Calculated properties

PBEsol gives N-site C (CN) (site 2 of 6) in trigonal tantalum tungsten molybdenum nitride TaW4MoN6 (P3m1) (1 in 24) a density of states within about 0.4 eV of the Fermi level of 0.659 states/eV per atom.

HSE06 gives Sc-site Bi (BiSc) in tetragonal scandium zirconium nitride Sc4ZrN4 (I4/m) (1 in 16) a density of states within about 0.4 eV of the Fermi level of 0.280 states/eV per atom.

r2SCAN+SOC predicts that ZrIrIn5 (P4/mmm) has a density of states within about 0.4 eV of the Fermi level of 0.403 states/eV per atom.

SCAN gives tetragonal intermetallic IrRh5Pt4 (P4/mmm) a density of states within about 0.4 eV of the Fermi level of 1.339 states/eV per atom.

HSE06 gives Y6AsSb5 (C2/m) a density of states within about 0.4 eV of the Fermi level of 0.098 states/eV per atom.

rSCAN predicts that a neutral native Al interstitial (Al_i) in triclinic intermetallic LaFeAl11 (P-1) (26-atom cell) has a density of states within about 0.4 eV of the Fermi level of 0.429 states/eV per atom.

rVV10 gives W-site Zr (ZrW) (site 2 of 3) in trigonal tungsten molybdenum chromium nitride W3MoCrN5 (P3m1) (1 in 12) a density of states within about 0.4 eV of the Fermi level of 0.634 states/eV per atom.

r²SCAN gives a neutral Zn-on-Fe antisite (site 2 of 3) in Fe3ZnAl4 (P4/mmm) (32-atom cell) (remark: doubtful) a density of states within about 0.4 eV of the Fermi level of 0.446 states/eV per atom, a spin polarisation near the Fermi level of -31.99 %, a net spin moment of the cell of 11.69 μB and a largest spin moment on one atom of 2.122 μB.

BEEF-vdW predicts that Zn-site Li (LiZn) in tetragonal intermetallic Y5Zn2Bi (I4/mcm) (1 in 8) has a density of states within about 0.4 eV of the Fermi level of 1.016 states/eV per atom.

HSE06 predicts that a neutral vanadium antisite on the Ni site (next to 8 Ni, 2 Si and 2 V) in tetragonal vanadium nickel silicide VNi6Si (P4/mmm) (32-atom cell) has a density of states within about 0.4 eV of the Fermi level of 0.479 states/eV per atom.

r²SCAN predicts that a neutral native Ti interstitial (Ti_i) in hexagonal HfTiAsP (P63mc) (32-atom cell) has a density of states within about 0.4 eV of the Fermi level of 0.378 states/eV per atom.

PBEsol predicts that a neutral Ti vacancy defect (VTi) (15-fold site) in orthorhombic intermetallic Ti3Fe (Cmcm) (24-atom cell) has a density of states within about 0.4 eV of the Fermi level of 1.277 states/eV per atom.

r²SCAN predicts that a neutral In-on-Au antisite (next to 5 In and 3 Sb) in Au4In4Bi3Sb (Cm) (36-atom cell) has a density of states within about 0.4 eV of the Fermi level of 0.381 states/eV per atom.

PBEsol gives Zn-site Hg (HgZn) in tetragonal intermetallic TaRh2Zn (I4/mmm) (1 in 8) a density of states within about 0.4 eV of the Fermi level of 0.338 states/eV per atom.

HSE06 gives a neutral As vacancy defect (VAs) in tetragonal SrPd2SiAs (I4mm) (25-atom cell) a density of states within about 0.4 eV of the Fermi level of 0.371 states/eV per atom.

HSE06+D3(BJ) predicts that hexagonal titanium selenide TiSe2 (P63/mmc) has a density of states within about 0.4 eV of the Fermi level of 0.253 states/eV per atom.

optB88-vdW predicts that a neutral Sn vacancy defect (VSn) (next to 3 La and 6 Mg) in trigonal intermetallic MgLaSn (P31m) (27-atom cell) has a density of states within about 0.4 eV of the Fermi level of 0.741 states/eV per atom.

r²SCAN predicts that Al-site Sn (SnAl) in tetragonal intermetallic LaAg6Al2 (P4/mmm) (1 in 8) has a density of states within about 0.4 eV of the Fermi level of 0.385 states/eV per atom.

HSE06 gives hexagonal intermetallic Zr6MnSn2 (P-62m) a density of states within about 0.4 eV of the Fermi level of 0.791 states/eV per atom.

r²SCAN gives monoclinic Ca6Mg3Cu10Au2Ga9 (P2) (far pair) a density of states within about 0.4 eV of the Fermi level of 0.431 states/eV per atom.

BLYP gives cubic intermetallic Rh7In (Fm-3m) a density of states within about 0.4 eV of the Fermi level of 1.111 states/eV per atom.

r²SCAN predicts that a neutral Te vacancy defect (VTe) (site 2 of 2) in triclinic Sc6Si2Te3Se (P-1) (36-atom cell) has a density of states within about 0.4 eV of the Fermi level of 0.428 states/eV per atom.

LDA gives Al-site Ga (GaAl) (site 4 of 4) in monoclinic intermetallic Mo3Al8 (C2/m) (1 in 24) (remark: doubtful: the average over energy may be far from the value at the Fermi level itself, and can even change the other way) a density of states within about 0.4 eV of the Fermi level of 0.205 states/eV per atom.

PBEsol predicts that Ga-site Cd (CdGa) (site 2 of 4) in monoclinic In4Ga4N7As (Pm) (25% Cd) has a density of states within about 0.4 eV of the Fermi level of 0.106 states/eV per atom.